Computed values

Ti8ON3 (space group C2/m)
functional: r2SCAN
Bader volume averaged over Ti sites: 12.9 Å^3
Bader volume averaged over O sites: 10.2 Å^3
Bader volume averaged over N sites: 11.3 Å^3